Simulation summary

PBEsol (partly with r2SCAN force constants) + Boltzmann transport (3- and 4-phonon scattering) gives zinc telluride (ZnTe) (remark: well above measurements, though those samples conduct poorly) a lattice thermal conductivity at 300 K (isotopically pure) of 22.7 W/(m K). rev-vdW-DF2 predicts that CH₃C(CH₂)C(CH₂)(CH₃)O adsorbed on the Ru(0001) surface has a net Bader charge on the adsorbate of -0.86 e, a work function change on adsorption (one adsorbate per 1.02 nm²) of -0.74 eV and a highest harmonic wavenumber of the adsorbate of 3032 cm-1. BEEF-vdW on rescaled rev-vdW-DF2 geometries predicts that Sc-terminated ScSi(010) with one Si atom 2.1 Å below the surface replaced by N (axes c < a < b) (remark: the same calculation in rev-vdW-DF2 missed its lab check on pure metals; run without spin, though it may be magnetic) has a substitution energy (N taken from gaseous NH3 minus 3/2 H2, Si returned to solid Si) of 1.40 eV and a segregation energy (from the like site 5.4 Å deep, negative if this site is favored) of -0.38 eV. r2SCAN ΔSCF on r2SCAN+rVV10 geometries predicts that a surface Mo atom (bonded to H and 10 Mo; level with the adsorbate-free surface's top heavy atom; one of 2 alike) beside reacted BuSH (split into C4H9S (on Mo) and H (on Mo)) on clean Mo(110) (coverage 0.89 per nm²) (remark: its lab check passed, but had no case like this; other products may be lower) has a core-level Mo 3d5/2 binding energy (from the Fermi level, calibrated to one measured line) of 227.75 eV, a core-level Mo 3d5/2 binding-energy shift (relative to the substrate's own line) of -0.15 eV, an initial-state part of the Mo 3d5/2 shift (relative to the substrate's own line) of -0.01 eV and a final-state (screening) part of the Mo 3d5/2 shift (relative to the substrate's own line) of -0.14 eV. r2SCAN+rVV10 gives tetragonal (P42/nmc) Hf0.5Zr0.5O2 with La on 6.25% of the cation sites and compensating vacancies on 1.56% of the O sites (clamped to the polar phase's (111) plane at +1% biaxial strain, in its own lowest orientation, one quasi-random Hf15Zr15La2O63 cell) (remark: the tetragonal cell is distorted, and is tetragonal only on average) a mean Born effective charge of La of 4.25 e, a mean Born effective charge of Hf of 5.22 e, a mean Born effective charge of Zr of 5.35 e and a mean Born effective charge of O of -2.65 e. RPBE//rev-vdW-DF2 predicts that Ir(CH₂CHCH₂)(CO)₂* → Ir(CO)₂* + CH₂CHCH₂* on Ir(211) has an activation barrier from the adsorbed reactant of 0.33 eV. DD-PBE0 predicts that an interstitial O₂ molecule in amorphous In-Ga-Zn oxide (In:Ga:Zn = 5:1:6) (at a site beside a void where it rests at charge 0 as a triplet O2 molecule, with O bonded to In at 2.64 Å, and O bonded to Zn at 2.29 Å, Zn at 2.38 Å, Fermi level at the conduction band minimum, against O2 gas) (remark: a learned potential made the glass; not checked against measurements, and a related check on crystals missed; without dispersion; one site in one model; includes a lasting rearrangement of the glass) has a formation energy (charge -1) of 0.40 eV and a formation energy (charge -2) of -0.76 eV. RPBE//rev-vdW-DF2 predicts that dissociation of adsorbed cyclo[C(CCHO)CCHCHCH] into cyclo[C(CCO)CCHCHCH]* and H* on Rh(211) (remark: not checked against measurements) has a reaction energy (each species adsorbed separately) of -0.17 eV. r2SCAN+rVV10 predicts that a free-standing (111) film of 5 cation layers cut from polar orthorhombic (Pca21) Hf0.5Zr0.5O2 (polar axis c, Hf and Zr in alternate planes, with 1 × (3 O replaced by 2 N) on each face per 45 Å² cell) (remark: not checked against measurements; the k-mesh can miss a band edge) has an electron affinity (from the bulk band edge, polarization's positive face) of 1.36 eV and an electron affinity (from the bulk band edge, polarization's negative face) of 2.65 eV. PBE0-D3(BJ)/SMD//B3LYP-D4 predicts that the F⁻-assisted Si–Ge hydrolysis step in the aqueous etching of SiGe (modeled by the SiH₂(GeH₃)-GeH₃ cluster) (3 further explicit waters, etchant at 1 mol/L, direct path with no adduct) (remark: this method missed its lab check; no saddle was found, so a constrained structure stands in for it) has a Gibbs energy of the first transition state relative to the separated reactants (Si-O forms, Si-Ge breaks and H transfer, 25 °C) of 95.9 kJ/mol. r2SCAN meta-GGA predicts that an O atom (bonded to 2 In and 2 Ga; 3.44 Å from the defect) at interstitial H (charge -1; as a hydroxyl; nearest metals Zn at 2.2 Å, Zn at 2.3 Å, Ga at 2.4 Å, In at 2.7 Å and In at 3.0 Å) in amorphous InGaZnO4 (remark: such values missed their lab check; a learned potential made the glass; it may ionize in a larger cell; metals trap two of the electrons, and in HSE06 such forms are almost never as stable as charge +1; includes a lasting rearrangement of the glass) has a quadrupole coupling C_Q of ¹⁷O of -1.94 MHz and a field-gradient asymmetry η of 0.33. DLPNO-CCSD(T)/CBS//B3LYP-D4 plus ωB97M-V/SMD solvation gives the Si–H bond-breaking reaction of SiF₃-H with water in the aqueous phase (3 further explicit waters, in pure water, associative path) (remark: this method missed its lab check; in ωB97M-V/SMD it lies below a neighboring minimum, so is no barrier from that side) a Gibbs energy of the second transition state relative to the separated reactants (H transfer, 25 °C) of 16.6 kJ/mol. r2SCAN-D4//ωB97X-D3(BJ) predicts that the gas-phase dissociative ionization e⁻ + CoOBr2 → CoOBr⁺ (rearranged) + Br + 2 e⁻ (remark: not checked against measurements) has a thermochemical threshold energy at 0 K of 12.59 eV. HSE06 on r2SCAN geometries gives an O atom (bonded to 4 In at 2.07 to 2.43 Å) in In-Ga-O in the amorphous phase (In:Ga at. ratio 3:1) (defect-free, quenched sample 3) (remark: such values missed their lab check; a learned potential made the glass) a quadrupole coupling C_Q of ¹⁷O of -2.62 MHz. optB86b-vdW gives a 6-monolayer-thick WSe₂ film with AbA/BcB/CaC/AbA/BcB/CaC stacking order (sites lettered from the bottom, anions in capitals) (remark: not checked against measurements) a lattice constant (fixed at the lone layer's) of 3.297 Å, an interlayer binding energy (per interface) of 24.85 meV/Å², an electrostatic potential step (vacuum above minus below) of -253.8 mV and an out-of-plane 2D polarization (positive upward) of -2.247 pC/m. collision-limit rate theory on CCSD(T)//ωB97X-D3(BJ) gives the gas-phase ligand-exchange reaction TiF₄ + AlCl₃ → TiClF₃ + AlCl₂F (remark: not checked against measurements; no saddle was found, and the real rate may be far lower) a log10 of an upper bound on the rate constant in cm³ molecule⁻¹ s⁻¹ (100 °C, high-pressure limit) of -9.6, a log10 of an upper bound on the rate constant in cm³ molecule⁻¹ s⁻¹ (200 °C, high-pressure limit) of -9.5, a log10 of an upper bound on the rate constant in cm³ molecule⁻¹ s⁻¹ (300 °C, high-pressure limit) of -9.5 and a log10 of an upper bound on the rate constant in cm³ molecule⁻¹ s⁻¹ (400 °C, high-pressure limit) of -9.5. r2SCAN on HSE06 geometries gives a manganese dopant on a gallium site (Mn_{Ga}) in gallium(III) nitride (GaN) (charge -1, spin 5/2, about C3v symmetry, nucleus: N with 3 Ga at 1.90 to 1.91 Å and 1 Mn at 2.07 Å, 2.07 Å from the atom with the most spin, mean of 3 alike) (remark: in a test radical the isotropic part was over 25% off the all-electron value) an isotropic ¹⁴N hyperfine coupling a of 2.11 MHz and an axial ¹⁴N hyperfine coupling b (A∥ = a + 2b) of 0.36 MHz. HSE06 on r2SCAN geometries gives a Zn atom (bonded to 4 O; 3.30 Å from the defect) at an O vacancy (charge 0; the missing O was bonded to 2 In and 3 Zn; nearest metals Zn at 2.0 Å, In at 2.0 Å, Zn at 2.1 Å, In at 2.2 Å and Zn at 2.5 Å) in In-Zn-O in the amorphous phase (In:Zn at. ratio 1:2) (remark: such values missed their lab check; a learned potential made the glass; it may ionize in a larger cell) a quadrupole coupling C_Q of ⁶⁷Zn of -22.6 MHz. rev-vdW-DF2 gives CHNH₂ adsorbed on the W(110) surface a shortest bond from adsorbate C to surface W of 2.13 Å, a shortest bond from adsorbate H to surface W of 2.13 Å, a shortest bond from adsorbate N to surface W of 2.22 Å, a C-H bond length within the adsorbate of 1.15 Å, a C-N bond length within the adsorbate of 1.47 Å and a longest N-H bond length within the adsorbate of 1.03 Å. HSE06 ΔSCF on r2SCAN+rVV10 geometries predicts that a surface O atom (bonded to 3 Hf, and to Hf of the adsorbate; 1.3 Å below the adsorbate-free surface's top heavy atom) beside the adsorbed product of the step O-Hf(NMe2)3* → O-Hf(NMe2)(NMeCH2)* + HNMe2 (earlier: Hf(NMe2)4 binds at O-H and loses NMe2 as HNMe2) on hydroxylated monoclinic HfO₂ (1̄11) facet with 2.3 terminal OH and 2.3 μ-OH groups per nm² (coverage 0.76 per nm²) (remark: its lab check passed, but had no case like this; the product may have lower forms) has a core-level O 1s binding energy (from the vacuum level of the adsorbate-free surface, calibrated to one measured line) of 535.53 eV and a core-level O 1s binding-energy shift (relative to the substrate's own line) of 0.34 eV. r2SCAN with HSE06 band edges predicts that an interstitial tungsten atom (Wᵢ) in cubic perovskite strontium titanium oxide (remark: a lower state may be missing; an unsure finite-size correction) has a zero phonon line (hole capture at charge +5) of 2.02 eV, a relaxation energy (hole capture at charge +5) of 0.86 eV, a mean phonon energy (hole capture at charge +5) of 62 meV, a lower bound on the Huang Rhys factor (hole capture at charge +5) of 13.7, a classical barrier to nonradiative capture (hole capture at charge +5) of 0.40 eV and an emission width at 300 K (hole capture at charge +5) of 0.60 eV. transition-state theory on r2SCAN+rVV10 predicts that one HF molecule in compacted amorphous SiO₂ (at one cell's bottleneck, in a ring of 10 Si and 10 O atoms, centred 1.87 Å from the nearest atom of the undisturbed glass, closest contact H to O 1.58 Å) (remark: not checked against measurements; the glass is a bond-switching model; may hold only below about 10^4 Pa; uncertain by an order of magnitude or more; a real film may be far more permeable) has a log10 of the permeability in mol/(m s Pa) (that cell's, dilute gas, 25 °C) of -27.9. B3LYP-D4/C-PCM with no outer waters predicts that [WOF₄(H₂O)] in aqueous solution (distorted octahedral, singlet) has a highest harmonic wavenumber of 3803 cm-1. LDA on rescaled PBEsol geometries gives the {100}-microfaceted close-packed step (A step) on the (111) surface of nickel disilicide (NiSi₂) (fluorite structure, unreconstructed, terrace ending in a whole Si-Ni-Si layer, one layer high, from the vicinal (223) surface with terraces 15.4 Å wide, third lowest-energy edge termination in PBEsol at midway chemical potentials, whose least coordinated atom is Ni with 4 neighbours, with 1 fewer Si atom per period than the crystal and its terraces would have) (remark: rough, as it depends on the slab's thickness; such dipoles came out smaller than the few measured ones) a step dipole moment per period (positive if it lowers the work function) of 0.002 D. harmonic transition-state theory on r2SCAN+rVV10//rev-vdW-DF2 predicts that the reaction MoH(Cp)* → MoH* + (Cp)* on Si-terminated hexagonal MoSi2(10-11) (remark: the same calculation in rev-vdW-DF2 missed its lab check on barriers; the saddle has no imaginary mode on a rigid slab) has a log10 of the forward rate constant in s⁻¹ (200 °C) of -17.7, a log10 of the forward rate constant in s⁻¹ (300 °C) of -12.3, a log10 of the forward rate constant in s⁻¹ (400 °C) of -8.5 and a log10 of the backward rate constant in s⁻¹ (300 °C, per site at unit coverages) of 8.1. ωB97M-V//ωB97X-D3(BJ) gives electron-impact dissociative attachment of RuF₄ gas forming RuF₃ and F⁻ (remark: not checked against measurements) a thermochemical threshold energy at 0 K of -0.06 eV. HSE06 hybrid DFT predicts that zinc-vacancy-assisted migration of zinc-site silicon in zinc(II) oxide (ZnO) (path: the lowest for long-range travel within one plane, charge 0) (remark: a rival form or path lies close; not checked against measurements) has a lowest principal value of the saddle's elastic dipole less the ground state's orientation average (positive if it expands the crystal) of -8.3 eV, a middle principal value of the saddle's elastic dipole less the ground state's orientation average (positive if it expands the crystal) of -1.1 eV and a highest principal value of the saddle's elastic dipole less the ground state's orientation average (positive if it expands the crystal) of 1.2 eV. PBEsol (partly with r2SCAN force constants) + T-matrix predicts that a beryllium dopant on a germanium site (Be_{Ge}) in zinc blende GeSi (ordered model, charge -2) (remark: not checked against measurements; from a small supercell, whose images affect the defect strongly; the real, disordered material conducts heat much less well) has a resonant phonon-scattering frequency of 4.4 THz. PBEsol ΔSCF on r2SCAN+rVV10 geometries predicts that an F atom (no bond to the surface; accepting 4 H bonds from N) of reacted XeF2 (split into Xe (with no bond to the surface), F (with no bond to the surface) and F (on Si)) on β-Si3N4(0001) with 6.0 NH2 and 6.0 NH per nm² (coverage 0.67 per nm²) (remark: not checked against measurements; other products may be lower) has a core-level F 1s binding-energy shift (relative to F bonded to Xe in gaseous XeF2) of -5.87 eV. PBE0-D3(BJ) gives gaseous ScCl2Br a dipole moment of 0.04 D, a HOMO energy of -8.81 eV, a theoretical HOMO-LUMO gap of 5.60 eV, a zero-point energy of 8.6 kJ/mol, a standard entropy at 298 K of 349 J/(mol K) and a harmonic wavenumber of the strongest infrared band of 480 cm-1. HSE06 hybrid DFT predicts that Sn on Al's site in wurtzite AlN (space group P63mc) (in its lowest form at each charge) (remark: not checked against measurements) has a lowest principal value of the elastic dipole (positive if it expands the crystal) (charge +1, Fermi level at the valence band top) of 6.6 eV, a middle principal value of the elastic dipole (positive if it expands the crystal) (charge +1, Fermi level at the valence band top) of 6.6 eV and a highest principal value of the elastic dipole (positive if it expands the crystal) (charge +1, Fermi level at the valence band top) of 15.7 eV. optB88-vdW//rev-vdW-DF2 predicts that CHNH₂ adsorbed on the (100) facet of RuAl with Al as the terminating layer (remark: the same calculation in rev-vdW-DF2 missed its lab check) has a formation energy (against CH4(g), NH3(g) and H2(g)) of 1.45 eV.